Simulation summary

Q: What does ΔSCF with r2SCAN give for hBN with C on B(0,-1) B(1,1) N(-1,-2) N(0,0) and O on N(-1,0) and Be on B(-1,0)?
A: The energy of the triplet above the ground state is 2.81 eV.